* In3AlAs4(100) surface [P-43m]: r²SCAN r2SCAN E_ads(CH4, molecular) -0.07 eV
* Ba2Mg12Zn7 [P-6], (12-31) surface: r²SCAN r2SCAN E_ads(CH4, molecular) -0.16 eV
* La4Zn2O(001) surface [I4/mmm]: r²SCAN r2SCAN E_ads(CH4, molecular) -0.16 eV
* Cd2Mn3O8(100) surface [C2/m]: r²SCAN r2SCAN E_ads(CH4, molecular) -0.19 eV
* BaCuP(10-12) surface [P63/mmc]: r²SCAN r2SCAN E_ads(CH4, molecular) -0.18 eV
* In3GaP4(102) surface [I-42m]: r²SCAN r2SCAN E_ads(CH4, molecular) -0.11 eV
* SmPd3Se4(110) surface [Pm-3n]: r²SCAN r2SCAN E_ads(CH4, molecular) -0.11 eV
* Sc2Pt3Si5(101) surface [Ibam]: r²SCAN r2SCAN E_ads(CH4, molecular) -0.14 eV
* Be4Te3Se(114) surface [P-4m2]: r²SCAN r2SCAN E_ads(CH4, molecular) -0.07 eV
* AlB2-type HfB2 [P6/mmm], (10-11) surface: r²SCAN r2SCAN E_ads(CH4, molecular) -0.16 eV
* Sc2Rh3Ga [P-3m1], (10-14) surface: r²SCAN r2SCAN E_ads(CH4, molecular) -0.20 eV
* SmZn2Ga2 [I4/mmm], (103) surface: r²SCAN r2SCAN E_ads(CH4, molecular) -0.16 eV
* Y3Te4(001) surface [C2/m]: r²SCAN r2SCAN E_ads(CH4, molecular) -0.20 eV
* scandium aluminate perovskite(121) surface [Pnma]: r²SCAN r2SCAN E_ads(CH4, molecular) -0.13 eV
* CaCu5-type YFe5(10-10) surface: r²SCAN r2SCAN E_ads(CH4, molecular) -0.11 eV
* Si3C(101) surface [P-4m2]: r²SCAN r2SCAN E_ads(CH4, molecular) -0.06 eV